Task: estimate the HSE06 on r2SCAN geometries result for an O atom (bonded to 1 In and 2 Ga; 3.95 Å from the defect) at an O vacancy (charge +2; the missing O was bonded to 2 In, 1 Ga and 1 Zn; nearest metals Ga at 2.2 Å, Zn at 2.4 Å, In at 2.4 Å, In at 3.0 Å and Zn at 3.4 Å) in non-crystalline InGaZnO$_{4}$ (remark: such values missed their lab check; a learned potential made the glass).
Answer: electric quadrupole coupling constant C_Q of the O-17 nucleus 3.74 MHz